crystal & space group & case & experiment & functional & result \\
\hline
Nb18Ga11Sn & C2 & - & - & r2SCAN & density 8.33 g/cm³; energy above competing phases 20 meV/atom; cohesive energy 5.42 eV/atom; states at Fermi level 0.36 per eV per atom \\
CoNb5 & No. 65 & - & - & r2SCAN & density 8.70 g/cm³; energy above competing phases 91 meV/atom; cohesive energy 6.08 eV/atom; states at Fermi level 0.89 per eV per atom \\
Ca3Bi4 & Cmcm & - & - & r2SCAN+rVV10 & density 7.11 g/cm³; energy above competing phases 48 meV/atom; cohesive energy 3.17 eV/atom; states at Fermi level 0.38 per eV per atom \\
sulvanite-type copper vanadium telluride & No. 215 & - & - & r2SCAN+rVV10 & density 6.25 g/cm³; energy above competing phases -26 meV/atom; cohesive energy 3.69 eV/atom \\
Zr48Be & P-31m & no spin & - & r2SCAN & density 6.39 g/cm³; cohesive energy 5.61 eV/atom; states at Fermi level 0.839 per eV per atom \\
calcite calcium carbonate & No. 167 & - & density 2.711 g/cm³ (calcite, 298 K), cohesive energy 5.916 eV per atom & r2SCAN+rVV10 & density 2.75 g/cm³; energy above competing phases 9 meV/atom; cohesive energy 6.17 eV/atom \\
Zn4Pd & No. 87 & - & - & r2SCAN & density 8.80 g/cm³; energy above competing phases 18 meV/atom; cohesive energy 2.30 eV/atom; states at Fermi level 0.20 per eV per atom \\
tetragonal thallium indium diselenide & No. 140 & - & density 7.18 g/cm³ (tetragonal, single crystal, 293 K) & r2SCAN+rVV10 & density 7.09 g/cm³; energy above competing phases -41 meV/atom; cohesive energy 3.25 eV/atom \\